Computed values

We ran DD-PBE0 on HSE06 geometries on the Oᵢ-Sn_Hf complex in baddeleyite-type hafnia (charge -1, spin 1/2, about C1 symmetry, nucleus: O with 3 Hf at 2.04 to 2.14 Å, 2.5 Å from the atom with the most spin) (remark: this charge is never the stable one) and found that its isotropic ¹⁷O hyperfine coupling a is -8.53 MHz, its axial ¹⁷O hyperfine coupling b (A∥ = a + 2b) is -6.35 MHz, its quadrupole coupling eQVzz/h of ¹⁷O is 1.01 MHz and its net spin on the atom (in its Voronoi cell) is 0.035 electrons.